Calculated properties

At the r2SCAN+rVV10//rev-vdW-DF2 level, the decomposition of surface-bound MoF5 to surface-bound MoF4 and fluorine adatom on Mo(110) (remark: the same calculation in rev-vdW-DF2 missed its lab check; it probably has a faster way to split) shows a transition-state energy relative to the adsorbed reactant of 0.08 eV and an apparent activation energy relative to the gas-phase reactant of -4.44 eV.